DFT results

Compound  Theory  Remark  Relaxed-ion inverse interface capacitance [m²/F]  EOT increase with ions allowed to relax [Å]
fcc Au(110) covered by cubic SrF₂(110)  r2SCAN+rVV10  an idealized interface; this method failed its lab check  0.4  0.1
cubic VN(100) covered by cubic C(100)  r2SCAN+rVV10  carriers leaked into the film; an idealized interface; this method failed its lab check  -1.5  -0.5
fcc Cu(100) covered by monoclinic Al₂O₃(100)  r2SCAN+rVV10  an idealized interface; this method failed its lab check  -0.2  -0.1
rutile IrO₂(100) covered by orthorhombic YF₃(010)  r2SCAN+rVV10  an idealized interface; this method failed its lab check  1.0  0.4
P-3m1 Ca(OH)2(0001) on P42/mnm RuO2(100)  r2SCAN+rVV10  an idealized interface; this method failed its lab check  -5.0  -1.7
tetragonal MoO₂(001) covered by orthorhombic ScAlN₂(010)  r2SCAN+rVV10  an idealized interface; this method failed its lab check  -0.3  -0.1
R-3m YOF(0001) on monolayer WS2  r2SCAN+rVV10  an idealized interface; this method failed its lab check  11.0  3.8
MoS₂ monolayer covered by orthorhombic CaZrO₃(100)  r2SCAN+rVV10  an idealized interface; this method failed its lab check  5.9  2.0
tetragonal MoO₂(100) covered by TiO₂(101) (P4₂/mnm), which rearranged  r2SCAN+rVV10  it rests on a soft mode; an idealized interface; this method failed its lab check  1.3  0.5
hexagonal WC(11-20) covered by trigonal SiO₂(10-10)  r2SCAN+rVV10  an idealized interface; this method failed its lab check  -1.6  -0.5
fcc Al(110) covered by cubic HfO₂(110) (distorted by relaxation)  r2SCAN+rVV10  it rests on a soft mode; an idealized interface; this method failed its lab check  1.2  0.4